Formula  Symmetry  System  Theory  Remark  Result  observed
HfSn3S2Se6  Pm  As substituting for S (next to 1 Hf and 2 Sn), 1 in 4  HSE06+D3(BJ)  doubtful: it includes the strain energy of another functional's geometry  substitution energy 2.33 eV  -
B-Ta2O5  C2/c  Se substituting for Ta, 1 in 12  HSE06  -  calculated widest gap near the Fermi level 2.526 eV; calculated gap between filled and empty levels 1.239 eV; net spin moment of the cell 1 μB; largest spin moment on one atom 0.200 μB  undoped Ta2O5 (phase not stated): band gap = 4.2 eV (300 K)
CoNiSn4  R-3m  -  r2SCAN  -  energy of formation -0.06 eV/atom  -
Zr3Co2Ga4  P-6  point defect Ga_{Co}^{×} (next to 3 Ga and 6 Zr), 27-atom cell  r2SCAN+rVV10  -  density of states within about 0.4 eV of the Fermi level 0.386 states/eV per atom  -
Sb2Te5  C2/m  two-dimensional crystal, 2 layers  optB86b-vdW  -  ionization energy 5.13 eV  -
AgZnPO4  I-4  point defect Si_{P}, 1 in 5  r2SCANh  -  calculated widest gap near the Fermi level 2.732 eV; calculated gap between filled and empty levels 0.352 eV; net spin moment of the cell 1 μB; largest spin moment on one atom 0.130 μB  -
Zr2Ta3Ge4  P21/c  -  r2SCAN  -  energy of formation -0.68 eV/atom  -
NbSn2S6  -  point defect Sb_{Sn} in a sheet, 1 in 8  r2SCAN-L  -  density of states within about 0.4 eV of the Fermi level 0.207 states/eV per atom  -
TiTa  P4/mmm  (110) surface plane, 8.2 Å film  HSE03  -  density of states within about 0.2 eV of the Fermi level 0.879 states/eV per atom  -
Bi3Te2Se2  C2/m  (110) surface, 4.2 Å film  PET-OMAD-S (machine-learned potential)  -  surface energy 0.28 J/m2  -
IrP2  P21/c  (010) surface plane, 14.5 Å film  PBEsol  -  work function 5.09 eV  -
Mg12In3Bi  P4/mmm  point defect C_{i}^{×}, 32-atom cell, from the pure elements  HSE06  doubtful: it includes the strain energy of another functional's geometry  defect formation energy 0.58 eV  -
Ti2PtNiAl2  P-6m2  -  EAM (force field)  -  volume 15.8 Å³/atom  -
CdZn2S3  R3m  (11-20) surface plane, 3.9 Å film  BLYP  -  electron affinity 2.73 eV  -
RuCuAl3  I4mm  (110) surface, 4.4 Å film  PBEsol  -  work function 4.62 eV  -
Fe2NiPt4In  Fmmm  -  HSE06  -  density of states within about 0.4 eV of the Fermi level 0.319 states/eV per atom; spin polarisation near the Fermi level -32.39 %; largest spin moment on one atom 3.676 μB  -
FeNi14Si  P4/mmm  point defect Si_{Ni}^{×} (site 3 of 5), 32-atom cell  PBEsol  -  density of states within about 0.4 eV of the Fermi level 1.289 states/eV per atom; spin polarisation near the Fermi level -32.99 %; net spin moment of the cell 14.49 μB; largest spin moment on one atom 2.721 μB  -
antifluorite K2ReBr6  -  -  r2SCAN  not the ground state  energy of formation -1.32 eV/atom  formation enthalpy = -1036 kJ/mol (single crystal, 298 K)
V2WMo2  R-3m  (0001) surface plane, 4.4 Å film  MS-B86bl  -  density of states within about 0.2 eV of the Fermi level 1.063 states/eV per atom  -
Nb2VC2  C2/m  -  PBEsol  without LO-TO splitting  top optical phonon 723 cm-1  -
Hf2CoGe2  P4/mbm  -  HSEsol  -  calculated band gap 0.00 eV  -
HfZrNi4  F-43m  -  optB86b-vdW  -  density of states within about 0.4 eV of the Fermi level 0.942 states/eV per atom  -
W2TiMoSi4  Pmm2  point defect As_{Si} (next to 4 Mo, 6 Si and 2 W), 1 in 16  r2SCAN  -  lattice constant a 3.171 Å; lattice constant b 7.266 Å; lattice constant c 10.35 Å; mean distance from the doped site to its 12 nearest neighbours 2.844 Å; change in volume per atom 0.923 %  -
SrCaAgBi  F-43m  point defect Bi_{Sr}^{×}, 32-atom cell  HSE06  doubtful: the k-mesh, or the interpolation on it, may be too coarse  calculated gap between filled and empty levels 0.092 eV; net spin moment of the cell 3 μB; largest spin moment on one atom 0.150 μB  -
SrNiAgGe  P4/nmm  (100) surface plane, 7.9 Å film  PBEsol  -  calculated band gap 0.00 eV  -
Sr2In2O5  C2/m  (100) surface, 4.8 Å film  r2SCAN+rVV10  -  surface energy 0.80 J/m2  -
Ga4P2AsSb  Cm  -  r2SCAN  -  volume 22.9 Å³/atom  -
ZrAg4  C2/m  -  vdW-DF3-opt2  -  density of states within about 0.4 eV of the Fermi level 0.443 states/eV per atom  -
Mg12Zn2InGa3  P-6  -  r2SCAN  -  volume 19.9 Å³/atom  -
YScGa  -  (100) film, about 8 Å thick (on the ordered crystal's own axes), with Al for the outermost Ga  PBEsol  -  mean distance to the nearest neighbour 2.860 Å; height between the outermost atoms 7.032 Å; distance from a replaced site to the nearest atom of the rest of the film 2.740 Å  -
Cs2KIrH6  Fm-3m  (110) surface plane, 9.3 Å film  LDA  doubtful: it includes the strain energy of another functional's geometry  surface energy 0.40 J/m2  -
Pt3AgGa2  P4/mmm  (110) surface plane, 8.1 Å film  r2SCAN  -  mean distance to the nearest neighbour 2.572 Å; distance between the film's outermost nuclei 6.790 Å; shortest distance between two atoms 2.437 Å  -